Calculated properties

[a mean-field microkinetic model on RPBE//rev-vdW-DF2 (worse than guessing on published processes)] thermal ALD of Ir on Ir(111) from Ir(hfac)(CO)2, then AlH3(N(CH3)3), doses: 10 Pa for 2 s then 100 Pa for 10 s, with 5 s purges, hfac: hexafluoroacetylacetonate (remark: this model missed its lab check; the model has no sink for the precursor's carbon, so any that stays limits growth; no growth of Ir, with solid IrAl favoured; that may be false, as this functional puts deposition too far uphill): net number of Ir atoms deposited per unit area per cycle at 100 °C = 0.00 atoms/nm²